Computed values

PBEsol predicts that a neutral Co vacancy (site 3 of 5) in NbCo3 in P3m1 (36-atom cell) (remark: not the ground state) has a mean outward displacement of first-shell atoms from the defect site of -0.042 Å and a maximum displacement of a host atom from its unrelaxed position of 0.144 Å. HSE06 gives a (110) film of BaSr2Zn (about 8 Å thick (on the ordered crystal's own axes), with K for the outermost Ba) a calculated bandgap energy of 0.00 eV. HSE06 gives the (001) surface of MgIn2 in C2/c (13.7 Å film) a workfunction of 3.94 eV. HSE03 predicts that barium gold indium germanide (Ba2AuIn4Ge3) in C222 has a density of states within about 0.4 eV of the Fermi energy of 0.346 states/eV per atom.